Simulation summary

## Ag4 Al2 La1, (100) film, about 10 Å thick (on the ordered crystal's own axes), with Li for the outermost Ag
HSEsol results
work function: 2.85 eV

## tetragonal Au5 Sn4 (space group I4/m, tetragonal), (001) slab, 8.1 Å film
OFR2 results
work function: 4.41 eV

## Ni4Al, (001) film, about 7 Å thick, with Ga for the outermost Al
r2SCAN results
remark: doubtful: the cells may be in different spin or electronic states, so their differences needn't come from the stated change
work function: 4.78 eV

## Ce2O2S (space group P-3m1), (11-20) surface, 7.8 Å film
PBEsol results
work function: 2.14 eV

## monoclinic Ni1 Pt3 Ta1 (space group C2/c, monoclinic), (001) slab, 8.9 Å film
PBEsol results
work function: 5.24 eV

## monoclinic Au4 Ga2 Y3 (space group C2/m, monoclinic), (010) slab, 4.5 Å film
r2SCAN results
work function: 3.99 eV

## Al1 Ti2, (010) film, about 9 Å thick
HISS results
work function: 4.53 eV

## Pd4BiAs3 (space group Imm2), (010) surface, 6.0 Å film
HSE06 results
work function: 5.11 eV

## CrGe, (10-10) film, about 12 Å thick
BEEF-vdW results
work function: 4.72 eV

## rhombohedral Mg1 Sr5 (space group R32, rhombohedral), (10$\bar{1}$0) slab, 8.1 Å film
r2SCAN results
work function: 2.62 eV

## monoclinic Hf3 Sc1 Te8 (space group C2/m, monoclinic), sheet, 1 layer
r²SCAN-L results
remark: doubtful
work function: 5.44 eV

## monoclinic Ru2 Si1 (space group C2/m, monoclinic), (001) slab, 10.8 Å film
HSE06 results
work function: 4.43 eV

## Ta6Ru7 (space group R-3m), (10-11) surface, 13.1 Å film
PBEsol results
work function: 4.26 eV

## SiSbSe3, neutral Sb vacancy in a sheet, 30-atom cell
mBEEF results
remark: doubtful
work function: 5.98 eV

## tetragonal B2 Fe1 Mn2 (space group P4/mbm, tetragonal), (101) slab, 5.1 Å film
HISS results
remark: doubtful
work function: 4.07 eV

## Hf2 Mg1 Ni2, (100) film, about 7 Å thick (on the ordered crystal's own axes)
rev-vdW-DF2 results
work function: 4.16 eV